Computed values

- Si(111) with one Cl on each top Si atom, etch step (*Si)SiCl3 → *SiCl + SiCl2(g) (SiCl2 leaving; once the site has reacted with 2 HCl), lateral cell area of 1.15 nm²: HSE06-D3(BJ)//r²SCAN+rVV10 (remark: r2SCAN+rVV10 missed its lab check on barriers; includes the strain of a crowded layer) activation energy 0.45 eV, reverse barrier height referenced to an intermediate 0.37 eV, overall activation barrier including product desorption (maximum energy increase from any state to a subsequent one) 0.55 eV
- hydroxylated m-ZrO$_2$(-111) surface (4.5 bridging OH/nm²), reaction C5H7O2* + H* → Hacac at a full inhibitor layer of acetylacetone (enol) (bound by Hacac + OH* → C5H7O2* + H2O; 3.0 per nm²), lateral cell area: 1.33 nm²: rev-vdW-DF2//r²SCAN+rVV10 (remark: r2SCAN+rVV10 missed its lab check on layers' densities and losses; a higher saddle may lie on the way; from a constrained structure, not a true saddle) activation barrier 2.48 eV
- amorphous SiO$_2$ with 4.1 OH/nm², reaction O-H* + acetone → O-(acetone·H)*, lateral cell area: 1.45 nm²: HSE06-D3(BJ)//r²SCAN+rVV10 (remark: r2SCAN+rVV10 missed its lab check on barriers; one patch of a glass that a learned potential made; the slab has a lower form) barrier height measured from the adsorbed state 1.61 eV, apparent activation energy relative to the separated reactants 0.40 eV
- β-Si3N4(0001) with 6.0 NH2 and 6.0 NH per nm², reaction N-InMe2* + NH3 → N-InMe(NH2)* + CH4 (co-reactant's ligand exchange; following N-H* + InMe3 → N-InMe2* + CH4; the grafted In is bonded to one N and two NH2 of the surface), 1.50 nm² cell: ωB97M-V//r²SCAN+rVV10 (remark: r2SCAN+rVV10 missed its lab check on barriers) ΔE‡ (from the adsorbed state) 1.48 eV, TS energy vs. separated reactants 1.10 eV, reverse barrier height with respect to the products in their adsorbed state 1.79 eV
- 4H-SiC(0001), with one H on each top Si atom, etch step (*C)3SiH + HF(g) + HF(g) → (*C)3SiF + HF(g) + H2(g) (HF replacing H, with a second HF as the proton's relay), 0.98 nm² cell: HSE06-D3(BJ)//r²SCAN+rVV10 with a ωB97M-V cluster correction (remark: r2SCAN+rVV10 missed its lab check on barriers; on the hexagonally stacked one of this polytype's two terraces) barrier height ΔE‡ above the adsorbed pre-reaction complex 1.74 eV, E$_{TS}$ (relative to separated reactants) 1.33 eV, energy barrier for the back reaction from the adsorbed product complex 2.90 eV
- amorphous Al$_2$O$_3$ with 7.2 OH/nm², reaction SiMe2(nOct)(NMe2) → SiMe2(nOct)* + NMe2* (SiMe2(nOct)(NMe2) = (dimethylamino)dimethyl(octyl)silane), lateral cell area: 2.22 nm²: optB88-vdW//r²SCAN+rVV10 (remark: r2SCAN+rVV10 missed its lab check on barriers; a lower path may exist; crowded by its periodic images; one patch of a glass that a learned potential made; the slab has a lower form) barrier height measured from the adsorbed state 2.03 eV
- amorphous HfO$_2$ with 6.7 OH/nm², reaction O-Hf(NMe2)3* + H2O → O-Hf(NMe2)2(OH)* + HNMe2 (co-reactant's ligand exchange; following O-H* + Hf(NMe2)4 → O-Hf(NMe2)3* + HNMe2; the grafted Hf is bonded to one O and one OH of the surface), 1.19 nm² slab cell: r²SCAN+rVV10 (remark: this method missed its lab check on barriers; a barrierless path may exist; one patch of a glass that a learned potential made; the barrier may be largely the molecule's release from another site) ΔE‡ (from the adsorbed state) 0.25 eV, TS energy vs. separated reactants -0.62 eV, reverse barrier height with respect to the products in their adsorbed state 0.83 eV, effective energy barrier including the desorption step (largest climb from any state to any later state) 0.57 eV
- otherwise uncovered (10-10) surface of GaN, reaction H* + H* → H2(g) (recombinative desorption) at two top atoms that surface each other across a trough (Ga-H and N-H), 1.32 nm² slab cell: ωB97M-V//r²SCAN+rVV10 (remark: r2SCAN+rVV10 missed its lab check on barriers) activation energy 1.61 eV, reverse barrier height with respect to the products in their adsorbed state 0.27 eV, effective energy barrier including the desorption step (largest climb from any state to any later state) 1.61 eV
- bare Ge(001)-2×1 surface, reaction SiH2Cl2(g) → SiHCl2* + H* (dissociative adsorption; SiHCl2 goes to the Ge atom and H to the Si atom) at the two atoms of one dimer (bare Ge and bare Si), 2.56 nm² slab cell: HSE06-D3(BJ)//r²SCAN+rVV10 (remark: r2SCAN+rVV10 missed its lab check on barriers) ΔE‡ (from the adsorbed state) 0.57 eV, TS energy vs. separated reactants -0.15 eV, reverse barrier 2.06 eV, overall reaction barrier, maximum energy rise from any state to a subsequent state 0.57 eV
- amorphous TiO$_2$ with 4.1 OH/nm², reaction butanal → C4H7O* + H* (as an enolate), lateral cell area: 1.46 nm²: HSE06-D3(BJ)//r²SCAN+rVV10 (remark: r2SCAN+rVV10 missed its lab check on barriers; one patch of a glass that a learned potential made) barrier height measured from the adsorbed state 1.18 eV, apparent activation energy relative to the separated reactants -0.05 eV
- β-phase ZrF$_4$(100), ligand transfer F* + Si(CH3)4 → CH3* + SiF(CH3)3, which hands CH3 to a top Zr atom (originally bonded to 6 F), lateral cell area of 1.54 nm²: ωB97M-V//r²SCAN+rVV10 (remark: r2SCAN+rVV10 missed its lab check on barriers; a lower path may exist) barrier height measured from the adsorbed state 1.48 eV, E$_{TS}$ relative to the separated reactants 0.95 eV, energy barrier of the back reaction from the adsorbed products 1.26 eV, overall activation barrier including product desorption (maximum energy increase from any state to a subsequent one) 1.48 eV
- bare TiN(100), reaction toluidine → C7H8N* + H* (by C-H scission, with the H going to the surface's N; toluidine = p-toluidine), 1.16 nm² cell: RPBE//r²SCAN+rVV10 (remark: r2SCAN+rVV10 missed its lab check on barriers) barrier height measured from the adsorbed state 1.61 eV, apparent activation energy relative to the separated reactants 1.91 eV